compound	system	method	remark	result
amorphous HfO2 with 6.7 OH per nm²	reaction PhCOOH → C7H5O2* + H* (by O-H scission; PhCOOH = benzoic acid), 1.19 nm² cell, gas at 10 Pa	transition-state theory on HSE06-D3(BJ)//r2SCAN+rVV10	r2SCAN+rVV10 missed its lab check on sticking probabilities; no saddle was found; one patch of a glass that a learned potential made; other bonds change too; the product can fall back, so it assumes a further step that takes 1 s	log10 of the net rate per site in s⁻¹ at 150 °C, for this reaction in the absence of competing ones -2.5; log10 of the net rate per site in s⁻¹ at 250 °C, for this reaction in the absence of competing ones -2.0; log10 of the net rate per site in s⁻¹ at 350 °C, for this reaction in the absence of competing ones -2.0; log10 of the net rate per site in s⁻¹ at 450 °C, for this reaction in the absence of competing ones -3.4
an isolated pair of neutral Os atoms	lowest electronic state found	scalar-relativistic r2SCAN	-	splitting between the two lowest-energy electron configurations found (R = 1 Å) 0.08 eV; splitting between the two lowest-energy electron configurations found (R = 1.1 Å) 0.28 eV; splitting between the two lowest-energy electron configurations found (R = 1.2 Å) 0.27 eV; splitting between the two lowest-energy electron configurations found (R = 1.3 Å) 0.15 eV; splitting between the two lowest-energy electron configurations found (R = 1.4 Å) 0.26 eV; splitting between the two lowest-energy electron configurations found (R = 1.5 Å) 0.32 eV
non-crystalline In-Ga oxide of metal composition In:Ga = 1:2	O atom (of a hydroxyl; neighbours Ga at 1.95 Å (which has 5 O), In at 2.29 Å (5 O); H at 0.972 Å; 0.97 Å from the defect) at interstitial H (charge -1; as a hydroxyl; nearest metals Ga at 2.4 Å, In at 2.5 Å, In at 2.8 Å, Ga at 2.9 Å and Ga at 3.0 Å)	DFT-r2SCAN	such values missed their lab check; a learned potential made the glass; it may ionize in a larger cell; metals trap two of the electrons, and in HSE06 such forms are almost never as stable as charge +1	C_Q (e²qQ/h) of ¹⁷O -5.67 MHz; asymmetry parameter η of the electric field gradient tensor 0.46
polar orthorhombic (Pca21) HfO2 with Te on 3.12% of the cation sites	stress-free, one quasi-random Hf31TeO64 cell, single domain, axis 1 the long one and 3 along the polarization as counted from fluorite	r2SCAN+rVV10	-	clamped-ion piezoelectric stress constant e33 0.63 C/m²; e33, ionic part -1.86 C/m²; clamped-ion elastic stiffness C33 449 GPa
gas-phase ion-pair formation e⁻ + MoPhCl5 → MoCl5⁻ + Ph⁺ + e⁻	-	B2GP-PLYP-D3(BJ)//ωB97X-D3(BJ)	not checked against measurements	0 K thermochemical limit for the reaction 5.36 eV
C<sub>2</sub>H<sub>4</sub>* dissociation to 2 CH<sub>2</sub>* on the N/Ti termination of TiN(100)	-	harmonic transition-state theory on RPBE//rev-vdW-DF2	-	lg(k<sub>rev</sub>/s⁻¹) at 300 °C, site-normalised, unit coverages 9.8; log₁₀ of the surface reaction probability per collision from the gas phase at 300 °C -27.5
amorphous Si<sub>3</sub>N<sub>4</sub> with 4.3×10¹⁴ cm⁻² NH<sub>2</sub> and 4.3×10¹⁴ cm⁻² NH	reaction N-H* + Hf(OtBu)4 → N-Hf(OtBu)3* + tBuOH (Hf(OtBu)4 = tetrakis(tert-butoxo)hafnium) at a full inhibitor layer of butanal (bound by butanal → C4H8O*; 0.9 per nm²), 10 Pa gas pressure, 1.16 nm² cell	transition-state theory on optB88-vdW//r2SCAN+rVV10	not checked against measurements; an unconfirmed saddle; crowded by its periodic images; its edge-sharing tetrahedra may be unusually reactive; one patch of a glass that a learned potential made; the slab has a lower form; with estimated vibrations	activation energy for reaction out of the adsorbed state from the Arrhenius equation at 250 °C 0.66 eV; log10 of the first-order rate constant for reaction of the adsorbed species, in s⁻¹, at 250 °C 3.6
gas-phase dissociative electron attachment e⁻ + HfMeCl2 → HfMeCl⁻ + Cl	-	r2SCAN-D4//ωB97X-D3(BJ)	not checked against measurements	0 K thermochemical limit for the reaction 4.70 eV